Computed values

| Crystal | Symmetry | Case | Method | Result |
|---|---|---|---|---|
| Y2HfSiO7 | Cm | - | DFT (PBEsol) | ρ_calc 5.201 g/cc; mean nearest-neighbour distance 1.858 Å; lattice parameter along the a axis 6.785 Å; cell length b 9.179 Å; length of lattice vector c 5.183 Å; β (conventional cell) 100.9 deg |
| GeSiO4 | Cm, no. 8 | Cm order with 50% unlike pairs | DFT (PBE) | ρ_calc 2.377 g/cc; mean nearest-neighbour distance 1.682 Å; lattice parameter along the a axis 9.936 Å; cell length b 10.53 Å; length of lattice vector c 9.926 Å; β (conventional cell) 117.6 deg |
| CoNbMo2O10 | P4mm | - | DFT (PBE) | ρ_calc 4.129 g/cc; mean nearest-neighbour distance 1.757 Å; lattice parameter along the a axis 6.971 Å |
| ZrCd2 | P6_3/mmc, no. 194 | - | DFT (PBEsol) | ρ_calc 8.528 g/cc; mean nearest-neighbour distance 2.908 Å; lattice parameter along the a axis 5.632 Å; length of lattice vector c 8.960 Å; ⟨dNN⟩ (Zr site, 16-fold coordination) 3.306 Å |